We ran rev-vdW-DF2 on HCOOH(a) → HCOO(a) + H(a) on the Ir(111) surface with a preadsorbed fluorine density of 11.6 atoms/nm² (surface cell area 1.03 nm²) (remark: the barrier may be too high, as the path starts above the reactants' lowest state) and found that its TS O···H distance (bond cleavage) is 1.29 Å, its imaginary frequency of the transition state (magnitude, rigid slab) is 1217 cm-1, its Q_ads^TS (Bader, net) is 0.01 e and its zero-point energy correction to the forward activation energy is -0.20 eV.

We ran optB88-vdW//r2SCAN+rVV10 on the reaction [C2H3O2]* + Ru(acac)3 → acac* + [C2H3O2]Ru(acac)2 (Ru(acac)3 = tris(acetylacetonato)ruthenium) at a full inhibitor layer of acetic acid (bound by AcOH + OH* → C2H3O2* + H2O; 3.4 per nm²) on amorphous SiO2 with 4.1 OH/nm² (1.45 nm² supercell) (remark: not checked against measurements; from a constrained structure, not a true saddle; one patch of a glass that a learned potential made; the slab has a lower form) and found that its ETS relative to the separated reactants is 0.71 eV.

When a 6-atom Rh cluster on the bare α-Al2O3(0001) surface (unreacted on the surface) is calculated with r2SCAN+rVV10 (remark: this method missed its lab check; the flat form isn't level), the energy of the heaped or upright form less the flat-lying form is 0.35 eV.

We ran r²SCAN on a Zn atom (bonded to 4 O at 1.93 to 2.18 Å) in amorphous InGaZnO4 (a-InGaZnO4) (non-defective cell, melt-quench realization 1) (remark: such values missed their lab check; a learned potential made the glass) and found that its zinc-67 quadrupolar coupling C_Q is 23.4 MHz and its EFG asymmetry parameter η is 0.64.